DFT results

crystal	symmetry	case	method	enthalpy of formation [eV per atom]
Hf₃Nb₃Si₂	No. 148	2/2 superlattice	MACE-MPA-0 (machine-learned potential)	-0.37